First-principles data

Formula, Case, Method, Lowest optical phonon at the zone centre (negative if imaginary) [cm⁻¹], Mean electronic relative permittivity, observed
anatase HfO2, +2.4% shear strain between [110] and [001], PBEsol, 117.0, 4.141, unstrained HfO2 (phase not stated): electronic permittivity = 4 (from refractive index squared)